{"formula": "monoclinic In3GaP2As2", "sg": "#6", "case": "neutral P self-interstitial (P_i), 32-atom supercell", "xc": "DFT-PBE", "remark": "doubtful: the moment doesn't fit the electron count, so bands are partly filled on this k-mesh", "total spin moment per cell [μB]": 0.833, "maximum spin magnetic moment on a single atom [μB]": 0.314}
{"formula": "rhombohedral SrPbCl4(11-20)", "sg": "#166", "case": "film thickness 7.5 Å", "xc": "DFT-PBE", "valence band maximum below the vacuum level [eV]": 6.27}
{"formula": "orthorhombic GeSiO4", "sg": "#65", "case": "F-for-O substitution (F_O) (next to 1 Ge and 2 Si), site fraction 1/16", "xc": "DFT-PBEsol", "remark": "doubtful", "substitution energy E_sub [eV]": 2.09}
{"formula": "hexagonal CsRbZn2Br6", "sg": "#187", "xc": "PET-OMat-S (machine-learned potential)", "cell volume per atom [Å³ per atom]": 33.3}
{"formula": "orthorhombic Cs2S3 (dicesium trisulfide)", "sg": "#36", "case": "(100)-oriented surface, film thickness 11.7 Å", "xc": "vdW-DF-C09", "remark": "doubtful: it includes the strain energy of another functional's geometry", "surface energy γ [J m-2]": 0.35}
{"formula": "trigonal GeBi2Sb2Te7", "sg": "#156", "case": "neutral antisite Sb on the Bi sublattice (Sb_Bi) (site 2 of 2), 36-atom supercell, elemental reference states", "xc": "PET-OMAD-S (machine-learned potential)", "remark": "doubtful: it includes the strain energy of another functional's geometry", "formation enthalpy [eV]": 0.28}
{"formula": "hexagonal MgFeB4(11-20)", "sg": "#191", "case": "film thickness 6.0 Å", "xc": "DFT-PBE", "magnetic moment [μB per atom]": 0.11}
{"formula": "Ge3Si3N8", "sg": "Pm", "case": "O substituting for N (site 6 of 8), 1 in 16", "xc": "DFT-PBE", "substitution energy E_sub [eV]": -0.22}